Simulation summary

crystal; case; method; remark; result
amorphous Ga2O3; "Ga atom (bonded to 4 O; 3.01 Å from the defect) at an O vacancy holding one H (charge +1; as H on metal; the missing O was bonded to 3 Ga; nearest metals Ga at 1.7 Å, Ga at 2.1 Å, Ga at 2.3 Å, Ga at 3.3 Å and Ga at 3.3 Å)"; DFT (r2SCAN); "such values missed their lab check; a learned potential made the glass"; "quadrupole interaction constant C_Q of the ⁷¹Ga nucleus -14.9 MHz; asymmetry parameter of the nuclear quadrupole interaction 0.72"
gaseous Al(CH2Ph)Cl2; name: (benzyl)dichloroaluminium; binary-encounter-Bethe (BEB) theory on G0W0 levels//ωB97X-D3(BJ); not checked against measurements; "total electron-impact ionization cross section at 70 eV 26.1 Å²; total electron-impact ionization cross section at 100 eV 25.1 Å²; total electron-impact ionization cross section at 200 eV 19.4 Å²; total electron-impact ionization cross section at 500 eV 11.2 Å²; total electron-impact ionization cross section at 1000 eV 6.71 Å²"